Simulation summary

At the LAK on r²SCAN geometries level, a Ga atom (bonded to 4 O; 2.55 Å from the defect) at interstitial H (charge -1; as H on metal; nearest metals Zn at 1.6 Å, In at 1.8 Å, Ga at 2.5 Å, Zn at 3.0 Å and In at 3.2 Å) in amorphous InGaZnO4 (cooled at 270 K/ps) (remark: such values missed their lab check; a learned potential made the glass; usually not the lowest form at this charge) shows a quadrupole coupling C_Q of ⁷¹Ga of 18.5 MHz.
At the r²SCAN with semicore states level, a Ga atom (bonded to 5 O at 1.85 to 2.24 Å) in amorphous-phase Ga2O3 (no defects, quench #4) (remark: such values missed their lab check; a learned potential made the glass) shows a quadrupole coupling C_Q of ⁷¹Ga of 15.6 MHz.
According to LAK on r²SCAN geometries, a Ga atom (bonded to 5 O; 3.21 Å from the defect) at an O vacancy holding one H (charge +1; as H on metal; the missing O was bonded to 2 In and 2 Ga; nearest metals Ga at 1.8 Å, Ga at 2.0 Å, In at 2.3 Å, In at 2.4 Å and Ga at 3.4 Å) in amorphous In-Ga-Zn oxide (In:Ga:Zn = 4:1:1) (remark: such values missed their lab check; a learned potential made the glass) has a quadrupole coupling C_Q of ⁷¹Ga of 26.0 MHz.
According to DFT (r2SCAN), a Ga atom (bonded to 4 O; 3.79 Å from the defect) at an O vacancy (charge 0; the missing O was bonded to 1 In, 1 Ga and 2 Zn; nearest metals Ga at 1.6 Å, Zn at 1.7 Å, In at 2.4 Å, Zn at 2.6 Å and Zn at 3.3 Å) in a-InGaZnO (In:Ga:Zn = 1:1:4) (remark: such values missed their lab check; a learned potential made the glass) has a quadrupole coupling C_Q of ⁷¹Ga of 11.1 MHz and a field-gradient asymmetry η of 0.44.
According to r²SCAN with semicore states, a Ga atom (bonded to 4 O at 1.82 to 1.90 Å) in a-InGaZnO (In:Ga:Zn = 1:3:2) (no defects, quench #5) (remark: such values missed their lab check; a learned potential made the glass) has a quadrupole coupling C_Q of ⁷¹Ga of 18.4 MHz.
According to HSE06 on r²SCAN geometries, a Ga atom (bonded to 4 O; 3.16 Å from the defect) at an O vacancy holding two H (charge 0; as two H on metals; the missing O was bonded to 2 In and 2 Ga; nearest metals Ga at 2.1 Å, In at 2.1 Å, Ga at 2.2 Å, In at 2.5 Å and Ga at 3.3 Å) in a-InGaO (In:Ga = 3:1) (remark: such values missed their lab check; a learned potential made the glass; the sign means little, as η is near 1) has a quadrupole coupling C_Q of ⁷¹Ga of -12.7 MHz.
At the DFT (r2SCAN) level, a Ga atom (bonded to 4 O at 1.77 to 1.90 Å) in a-InGaO (In:Ga = 1:1) (no defects, quench #4) (remark: such values missed their lab check; a learned potential made the glass) shows a quadrupole coupling C_Q of ⁷¹Ga of -21.7 MHz and a field-gradient asymmetry η of 0.62.
At the HSE06 on r²SCAN geometries level, a Ga atom (bonded to 4 O at 1.79 to 1.94 Å) (the lower in coupling of 2 such) in a-GaZnO (Ga:Zn = 1:5) (no defects, quench #2) (remark: such values missed their lab check; a learned potential made the glass) shows a quadrupole coupling C_Q of ⁷¹Ga of -23.6 MHz.
At the r²SCAN with semicore states level, a Ga atom (bonded to 4 O at 1.85 to 1.91 Å) in a-InGaO (In:Ga = 1:5) (no defects, quench #1) (remark: such values missed their lab check; a learned potential made the glass) shows a quadrupole coupling C_Q of ⁷¹Ga of -22.9 MHz.
According to HSE06 on r²SCAN geometries, a Ga atom (bonded to 5 O; 3.71 Å from the defect) at an O vacancy (charge +2; the missing O was bonded to 2 Ga and 1 Zn; nearest metals Ga at 2.0 Å, Zn at 2.4 Å, Ga at 2.9 Å, Ga at 3.0 Å and Ga at 3.1 Å) in amorphous Ga-Zn oxide (Ga:Zn = 5:1) (remark: such values missed their lab check; a learned potential made the glass; includes a lasting rearrangement of the glass) has a quadrupole coupling C_Q of ⁷¹Ga of -11.0 MHz.
At the DFT (r2SCAN) level, a Ga atom (bonded to 4 O at 1.80 to 1.94 Å) in a-InGaZnO (In:Ga:Zn = 3:1:1) (no defects, quench #3) (remark: such values missed their lab check; a learned potential made the glass) shows a quadrupole coupling C_Q of ⁷¹Ga of 19.4 MHz and a field-gradient asymmetry η of 0.56.
According to LAK on r²SCAN geometries, a Ga atom (bonded to 4 O at 1.84 to 1.89 Å) in a-InGaZnO (In:Ga:Zn = 1:4:1) (no defects, quench #1) (remark: such values missed their lab check; a learned potential made the glass) has a quadrupole coupling C_Q of ⁷¹Ga of -7.3 MHz.
At the HSE06 on r²SCAN geometries level, a Ga atom (bonded to 4 O; 3.96 Å from the defect) at an O vacancy holding one H (charge -1; as H on metal; the missing O was bonded to 1 Ga and 3 Zn; nearest metals Zn at 1.4 Å, Zn at 1.4 Å, Zn at 1.6 Å, Zn at 3.4 Å and Zn at 3.4 Å) in a-InGaZnO (In:Ga:Zn = 1:3:6) (remark: such values missed their lab check; a learned potential made the glass; metals trap two of the electrons, and in HSE06 such forms are almost never as stable as charge +1) shows a quadrupole coupling C_Q of ⁷¹Ga of -21.9 MHz.
At the DFT (r2SCAN) level, a Ga atom (bonded to 4 O at 1.81 to 1.90 Å) (the lower in coupling of 2 such) in a-InGaZnO (In:Ga:Zn = 2:2:1) (no defects, quench #1) (remark: such values missed their lab check; a learned potential made the glass) shows a quadrupole coupling C_Q of ⁷¹Ga of -16.2 MHz and a field-gradient asymmetry η of 0.08.
According to HSE06 on r²SCAN geometries, a Ga atom (with a share of the trapped electrons; neighbours O at 1.88, 1.88 and 1.89 Å; nearest metal In at 2.67 Å; 1.57 Å from the defect) at an O vacancy (charge 0; the missing O was bonded to 1 In, 2 Ga and 1 Zn; nearest metals Ga at 1.6 Å, In at 1.6 Å, Zn at 1.9 Å, Ga at 3.2 Å and Ga at 3.2 Å) in a-InGaZnO (In:Ga:Zn = 1:2:1) (remark: such values missed their lab check; a learned potential made the glass; includes a lasting rearrangement of the glass) has a quadrupole coupling C_Q of ⁷¹Ga of 7.2 MHz and a field-gradient asymmetry η of 0.37.
According to DFT (r2SCAN), a Ga atom (bonded to 5 O; 2.93 Å from the defect) at interstitial H (charge +1; as a hydroxyl; nearest metals In at 2.4 Å, In at 2.6 Å, In at 2.7 Å, In at 2.7 Å and Ga at 2.9 Å) in amorphous In-Ga oxide (In:Ga = 2:1) (remark: such values missed their lab check; a learned potential made the glass) has a quadrupole coupling C_Q of ⁷¹Ga of 12.1 MHz and a field-gradient asymmetry η of 0.56.
According to DFT (r2SCAN), a Ga atom (bonded to 4 O at 1.83 to 1.88 Å) in a-InGaZnO (In:Ga:Zn = 4:2:3) (no defects, quench #3) (remark: such values missed their lab check; a learned potential made the glass) has a quadrupole coupling C_Q of ⁷¹Ga of -12.2 MHz and a field-gradient asymmetry η of 0.51.
At the LAK on r²SCAN geometries level, a Ga atom (bonded to 4 O; 3.21 Å from the defect) at interstitial H (charge -1; as a hydroxyl; nearest metals Ga at 2.5 Å, Ga at 2.7 Å, In at 2.8 Å, In at 3.0 Å and Ga at 3.2 Å) in amorphous In-Ga-Zn oxide (In:Ga:Zn = 2:3:1) (remark: such values missed their lab check; a learned potential made the glass; it may ionize in a larger cell; metals trap two of the electrons, and in HSE06 such forms are almost never as stable as charge +1; the sign means little, as η is near 1) shows a quadrupole coupling C_Q of ⁷¹Ga of -16.9 MHz.
At the LAK on r²SCAN geometries level, a Ga atom (neighbours O at 1.89, 1.95, 1.96 and 2.00 Å; H at 1.69 Å; nearest metal In at 2.96 Å; 1.69 Å from the defect) at an O vacancy holding two H (charge 0; as two H on metals; the missing O was bonded to 2 In, 1 Ga and 1 Zn; nearest metals Zn at 1.9 Å, In at 2.2 Å, Ga at 2.3 Å, In at 2.6 Å and Zn at 3.1 Å) in a-InGaZnO (In:Ga:Zn = 2:1:2) (remark: such values missed their lab check; a learned potential made the glass; includes a lasting rearrangement of the glass) shows a quadrupole coupling C_Q of ⁷¹Ga of 21.1 MHz and a field-gradient asymmetry η of 0.12.